Computed values

Formula & Space group & Method & Shear modulus [GPa] & Tensile modulus [GPa] \\
\hline
HfTi3Ge4Sb4 & Pmma & r2SCAN meta-GGA & 83 & 198 \\
rhombohedral Ta3GaAg3KO12 & R-3, no. 148 & r2SCAN meta-GGA & 89 & 232 \\